Simulation summary

Calculations on Y3ZnN (Pm-3m) with PBEsol yield a bulk modulus of 89 GPa.